Calculated properties

According to PET-OMat-S (machine-learned potential), VSiC2 (Pm) has an enthalpy of formation of -0.09 eV/atom. According to MS2, an atomically thin sheet of PtSSe (-1% equibiaxial in-plane strain) has an energy difference ΔE with respect to the unstrained lattice of 2.774 meV per atom and a mean normal membrane stress (tension positive) of -1.094 N/m. According to PET-OMat-S (machine-learned potential), Fe3AuAlB7 (Pm) has an atomic volume of 9.4 Å³ per atom. At the PBE+D3(BJ) level, Sn2Se3Te (P3m1, #156) shows an enthalpy of formation of -0.15 eV/atom. According to MACE-MPA-0 (machine-learned potential), MnCoPtPd (Pmmm) has a modulus of rigidity (Hill average) of 80.62 GPa, an E_Hill of 209.9 GPa, a ν_VRH of 0.302, a longitudinal sound velocity vl (polycrystalline) of 4.822 km/s, a shear sound speed (polycrystalline) of 2.570 km/s and a Debye temperature from elastic constants of 353.6 K. According to SCAN, cubic K2SiF6 (remark: doubtful) has a direction-averaged hole mass mh (harmonic mean) of 5.296 m_0. At the PET-OMat-S (machine-learned potential) level, HfTiNbN3 (I4mm) (+3% biaxial strain in the (110) plane) shows an energy difference ΔE with respect to the unstrained lattice of 32.29 meV per atom and a half-trace of the in-plane stress tensor (compression negative) of 14.26 GPa. At the PBEsol level, OsTaBa2O6 (P4/mmm, #123) shows an enthalpy of formation of -2.49 eV/atom. According to PBE, InB3O6 (C2) has an atomic volume of 12.4 Å³ per atom. At the PBEsol level, Hf3Sr2BaO9 (P-3m1, #164) (remark: doubtful) shows a direction-averaged hole mass mh (harmonic mean) of 1.259 m_0. At the PBEsol level, Hf3N4 (I-43d, #220) shows a ρ_calc of 9.240 g cm⁻³, an average nearest-neighbor distance ⟨dNN⟩ of 2.044 Å, a length of lattice vector a of 7.520 Å and an average distance from the Hf site to its 4 nearest neighbors of 2.044 Å. Measurements on Hf3N4 (cubic (c-Hf3N4), I-43d) find a density of 13.06 g/cm³. At the LDA level, TaAlBa2O6 (Fm-3m, #225) (input cell with Fm-3m symmetry) shows an atomic volume of 12.3 Å³ per atom.